Calculated properties

Formula	System	Theory	Remark	Result
lanthanum at the coincidence-lattice interface of copper (111) with the (0001) face of β-phase Si3N4	one solute atom per 0.50 nm², matched at 9:1 surface cells, rotated by 0°, Si3N4 strained by -0.3% and -0.3%	r²SCAN	not checked against measurements; an idealized interface, with no sites tried inside the Si3N4; the conductor would break within itself first; the fracture surfaces are metastable	free-surface segregation energy from a substitutional site in bulk Cu (negative if bound) (solute on the Cu fracture surface) -4.49 eV
Hf at the Cu(111)/α-Al2O3(0001) coincidence interface with Al-terminated α-Al2O3	one solute atom per 0.72 nm², matched at 13:4 surface cells, rotated by 13.9°, Al2O3 strained by -4.2% and -4.2%	r²SCAN	not checked against measurements; an idealized interface, with no sites tried inside the Al2O3; the cell's two interfaces act on each other across the thin layer; the fracture surfaces are metastable	free-surface segregation energy from a substitutional site in bulk Cu (negative if bound) (solute on the Cu fracture surface) -0.88 eV
vanadium at the coincidence-lattice interface of copper (111) with the titanium-terminated (111) face of TiN	one solute atom per 0.66 nm², matched at 4:3 surface cells, rotated by 30°, TiN strained by -2.4% and -2.4%	r²SCAN	not checked against measurements; an idealized interface, with no sites tried inside the TiN; the conductor would break within itself first	free-surface segregation energy from a substitutional site in bulk Cu (negative if bound) (solute on the TiN fracture surface) -0.10 eV
Ge at the Cu/TaN coincidence phase boundary, (111) plane of Cu against the N-terminated (0001) plane of WC-type TaN	one solute atom per 0.66 nm², matched at 4:3 surface cells, rotated by 30°, TaN strained by -0.6% and -0.6%	r²SCAN	not checked against measurements; an idealized interface, with no sites tried inside the TaN; the fracture surfaces are metastable	free-surface segregation energy from a substitutional site in bulk Cu (negative if bound) (solute on the Cu fracture surface) -0.82 eV